Simulation summary

* monoclinic Sc3Hf2ZrN6 (scandium hafnium zirconium nitride) (#12), neutral Sc-on-Hf antisite, vs. pure elements, 36 atoms/cell: HSE (remark: doubtful: it includes the strain energy of another functional's geometry) defect formation energy -0.70 eV
* GaBNP, neutral Ga-on-B antisite in a sheet, vs. pure elements, 32 atoms/cell: GGA-PBEsol defect formation energy 1.38 eV
* monoclinic Au3InSbBi (#11), neutral Bi-site vacancy, vs. pure elements, 24 atoms/cell: TM (remark: doubtful: it includes the strain energy of another functional's geometry) defect formation energy 0.76 eV
* cubic intermetallic V7Ru (#229), neutral vanadium-site vacancy (next to 8 V), in the ruthenium-rich limit, using a cell of 32 atoms: GGA-PBEsol defect formation energy 2.49 eV
* monoclinic La6SiGe2Se3 (#12), neutral Si-on-Ge antisite, vs. pure elements, 36 atoms/cell: PET-OMat-S (machine-learned potential) defect formation energy 0.44 eV
* tetragonal ordered Hf0.5Zr0.5CuSn2 (#99), neutral Zr-on-Cu antisite, vs. pure elements, 32 atoms/cell: r²SCAN (remark: doubtful) defect formation energy 0.76 eV
* cubic intermetallic CrFe4Rh (#216), neutral Fe-site vacancy, vs. pure elements, 24 atoms/cell: MACE-MPA-0 (machine-learned potential) defect formation energy 1.21 eV
* U2N2Te (P-3m1), neutral N vacancy, 30-atom cell, from the pure elements: rVV10 defect formation energy 3.83 eV
* tetragonal Au8Ge (gold germanide) (#139), neutral Ge-on-Au antisite (next to 10 Au and 2 Ge), in the germanium-rich limit, using a cell of 27 atoms: PET-OMat-S (machine-learned potential) defect formation energy 0.22 eV
* ZnBi2F12 (zinc bismuth fluoride), neutral Bi-site vacancy in a sheet, vs. pure elements, 30 atoms/cell: GGA-PBEsol defect formation energy 12.25 eV
* tetragonal CaMg6VO8 (calcium magnesium vanadium oxide) (#123), neutral Mg-site vacancy (site 2 of 3), vs. pure elements, 32 atoms/cell: BLYP (remark: doubtful: it includes the strain energy of another functional's geometry) defect formation energy 2.43 eV
* orthorhombic Hf2TiNi4Ge4 (hafnium titanium nickel germanide) (#71), neutral Ti-on-Ni antisite, vs. pure elements, 33 atoms/cell: r²SCAN defect formation energy 1.63 eV
* monoclinic Ti3Si5C8 (#6), neutral Ti-site vacancy (site 1 of 3), vs. pure elements, 32 atoms/cell: GGA-PBEsol defect formation energy 3.14 eV
* cubic intermetallic V2Pd (#227), neutral Pd-site vacancy, in the vanadium-rich limit, using a cell of 24 atoms: GGA-PBEsol defect formation energy 3.76 eV
* trigonal intermetallic Hf3Rh2PdAl3 (#157), neutral Rh-on-Al antisite, vs. pure elements, 27 atoms/cell: GGA-PBEsol defect formation energy 0.51 eV
* triclinic Cd5ZnS2Te4 (#1), neutral interstitial O atom, vs. pure elements, 24 atoms/cell: MACE-MPA-0+D3(BJ) (machine-learned potential) defect formation energy -0.65 eV